compound; case; functional; remark; lg(r_net / s⁻¹) per site, competing pathways excluded, T = 250 °C; lg(r_net / s⁻¹) per site, competing pathways excluded, T = 400 °C; lg(r_net / s⁻¹) per site, competing pathways excluded, T = 550 °C
a-Al2O3 (7.2 OH/nm²); "reaction O-H* + MoCl5 → O-MoCl4* + HCl at a full inhibitor layer of ethanol (bound by EtOH + OH* → C2H5O* + H2O; 5.4 per nm²), less one molecule per cell,, 1.11 nm² periodic slab, gas held at 10 Pa"; transition-state theory on optB88-vdW//r2SCAN+rVV10; "not checked against measurements; from a constrained structure, not a true saddle; one patch of a glass that a learned potential made; the slab has a lower form; with estimated vibrations"; -10.1; -8.4; -7.3
beta-Si3N4 (0001) with 6.0 OH and 6.0 NH groups per nm²; "reaction O-[C3H9Si]* + MoCl5 → O-MoCl4* + [C3H9Si]Cl at a full inhibitor layer of (dimethylamino)trimethylsilane (bound by SiMe3(NMe2) + H* → SiC3H9* + C2H7N; 2.0 per nm²), 1.50 nm² periodic slab, gas held at 10 Pa"; transition-state theory on r2SCAN+rVV10; "not checked against measurements; from a constrained structure, not a true saddle; the separated products may be too high; the slab has a lower form; with estimated vibrations"; -17.3; -13.6; -11.2